First-principles data

Calculations on GaAl3BAs5 [Imm2] with EV93 yield a CBM effective mass of 0.22 m_e.
With DFT (PBEsol), we obtain for Cs2Tl3I5 [C2/m] a CBM effective mass of 0.83 m_e.